formula & symmetry & case & method & remark & result \\
\hline
tetragonal ZrTa4 & I4/m & niobium on the tantalum site (Nb_Ta), substitution level 1/20 & DFT (r2SCAN) & - & cell parameter a 7.545 Å; c 3.334 Å; ⟨d⟩ from the doped site to its 14 NNs 3.102 Å; lattice volume change on a per-atom basis -0.025 % \\
monoclinic ordered Ga0.6Al0.4P0.2As0.8 & Cm & - & DFT (r2SCAN) & - & cell parameter a 6.892 Å; cell parameter along the b axis 19.91 Å; c 3.980 Å \\
tetragonal V2RhGa & I4/mmm & zinc on the gallium site (Zn_Ga), substitution level 1/8 & DFT (r2SCAN) & - & cell parameter a 4.127 Å; c 12.58 Å; ⟨d⟩ from the doped site to its 14 NNs 2.774 Å; lattice volume change on a per-atom basis -0.118 % \\
tetragonal LaScZn2 & P4/mmm & yttrium on the lanthanum site (Y_La), substitution level 1/8 & DFT (r2SCAN) & - & cell parameter a 3.487 Å; c 7.211 Å; ⟨d⟩ from the doped site to its 14 NNs 3.359 Å; lattice volume change on a per-atom basis -0.882 % \\
orthorhombic LaFeSi2 & Cmcm & - & DFT (r2SCAN) & - & cell parameter a 4.164 Å; cell parameter along the b axis 17.16 Å; c 4.038 Å \\
ScMnO3 & P21/c & N substituting for O (site 1 of 3), 1 in 24 & hybrid DFT (HSE06) & not the ground state & cell parameter a 5.034 Å; cell parameter along the b axis 5.318 Å; c 8.989 Å; ⟨d⟩ from the doped site to its 3 NNs 1.990 Å; lattice volume change on a per-atom basis -1.750 % \\
Sr3Ca5 & Cmmm & Y substituting for Sr (next to 10 Ca and 2 Sr), 8.33% Y & DFT (r2SCAN) & - & cell parameter a 11.48 Å; cell parameter along the b axis 11.55 Å; c 5.670 Å; ⟨d⟩ from the doped site to its 12 NNs 3.948 Å; lattice volume change on a per-atom basis -2.002 % \\
triclinic ordered Hf0.75Zr0.25S0.75Se1.25 & P1 & bromine on the selenium site (Br_Se) (site 1 of 5), substitution level 1/10 & rev-vdW-DF2 & - & cell parameter a 3.689 Å; cell parameter along the b axis 6.384 Å; c 12.70 Å; ⟨d⟩ from the doped site to its 3 NNs 2.784 Å; lattice volume change on a per-atom basis -0.230 % \\
monoclinic CeY3S6 & P2_1/m & - & DFT-PBEsol & - & cell parameter a 10.92 Å; cell parameter along the b axis 3.921 Å; c 11.21 Å; density 4.376 g/cm³; mean distance to the closest neighbouring atom 2.709 Å; angle between the a and c axes of the conventional cell 108.6 ° \\
monoclinic LaYGe3 & C2/c & - & DFT (r2SCAN) & - & cell parameter a 4.361 Å; cell parameter along the b axis 26.86 Å; c 4.030 Å \\
tetragonal NbWMo14 & P4/mmm & - & DFT (r2SCAN) & - & cell parameter a 6.318 Å; c 6.318 Å \\
ZrGaAl2 & P4/mmm & Sc substituting for Zr, 1 in 8 & DFT (r2SCAN) & - & cell parameter a 4.068 Å; c 4.088 Å; ⟨d⟩ from the doped site to its 12 NNs 2.866 Å; lattice volume change on a per-atom basis -0.118 % \\
CaInO2Cl & C2/m & Ga substituting for In, 1 in 6 & DFT (r2SCAN) & - & cell parameter a 10.90 Å; cell parameter along the b axis 3.947 Å; c 8.498 Å; ⟨d⟩ from the doped site to its 5 NNs 1.959 Å; lattice volume change on a per-atom basis -2.072 % \\
rhombohedral InBP2 & R3m & - & DFT (r2SCAN) & - & cell parameter a 3.674 Å; c 37.52 Å \\
monoclinic SrMo2S6 & C2/m & - & DFT (r2SCAN) & - & cell parameter a 5.910 Å; cell parameter along the b axis 10.80 Å; c 6.748 Å; density 3.676 g/cm³; mean distance to the closest neighbouring atom 2.394 Å; average distance between Mo and its 7 nearest neighbours 2.467 Å \\
trigonal Al4GaB7P12 & P3m1 & mid pair & hybrid DFT (HSE06) & - & cell parameter a 6.890 Å; c 17.55 Å; shortest Ga–Ga distance 4.902 Å \\
In5Al2Sb7 & Cm & Cd substituting for In (site 1 of 5), 1 in 15 & DFT (r2SCAN) & - & cell parameter a 7.885 Å; cell parameter along the b axis 4.553 Å; c 26.16 Å; ⟨d⟩ from the doped site to its 4 NNs 2.787 Å; lattice volume change on a per-atom basis -0.209 % \\
AgZn2InS4 & I-42m & Se substituting for S, 1 in 16 & DFT (r2SCAN) & - & cell parameter a 5.606 Å; c 11.26 Å; ⟨d⟩ from the doped site to its 4 NNs 2.528 Å; lattice volume change on a per-atom basis 0.897 % \\
wurtzite indium mononitride & - & bismuth on the indium site (Bi_In), substitution level 1/18 & DFT (r2SCAN) & - & cell parameter a 3.566 Å; c 5.773 Å; ⟨d⟩ from the doped site to its 4 NNs 2.315 Å; lattice volume change on a per-atom basis 1.616 % \\
Nb2WAlC2 & P3m1 & Mo substituting for W (3-fold site), 1 in 8 & DFT (r2SCAN) & - & cell parameter a 3.083 Å; c 19.07 Å; ⟨d⟩ from the doped site to its 3 NNs 2.139 Å; lattice volume change on a per-atom basis 0.019 % \\
CaZnSbH & R3m & - & DFT (r2SCAN) & - & cell parameter a 4.326 Å; c 15.79 Å \\
Zr2PdGa & P4/mmm & Al substituting for Ga, 12.5% Al & DFT (r2SCAN) & - & cell parameter a 3.057 Å; c 7.861 Å; ⟨d⟩ from the doped site to its 12 NNs 2.971 Å; lattice volume change on a per-atom basis 0.146 % \\
double perovskite Ba2YSbO6 & Fm-3m & bismuth on the antimony site (Bi_Sb), substitution level 1/4 & DFT (r2SCAN) & - & cell parameter a 8.475 Å; ⟨d⟩ from the doped site to its 6 NNs 2.077 Å; lattice volume change on a per-atom basis 1.454 % \\
monoclinic ordered MoS1.75Te0.25 & Cm & - & r2SCAN+D3(BJ) & - & cell parameter a 26.02 Å; cell parameter along the b axis 3.212 Å; c 5.545 Å \\